Simulation summary

HfMoN₂ (Pnma) / r2SCAN meta-GGA / bulk modulus: 306 GPa
Ca₂CoPt₃Ge₄ (P4̄m2) / r2SCAN meta-GGA / bulk modulus: 114 GPa